| compound | symmetry | system | theory | longest distance from Ru to its first shell of neighbours [Å] | mean transverse strain [%] |
|---|---|---|---|---|---|
| orthorhombic Mo3RuCN | No. 44 | +0.5% axial strain in the [100] direction | r2SCAN | 2.146 | -0.136 |